Computed values

CuAuAg4 (C2/m) was studied in DFT-r2SCAN (remark: doubtful: the cell and its end members may not have kept one structure), where its energy of mixing from AuAg2 and CuAg2 in the Immm structure equals 14.72 meV/atom.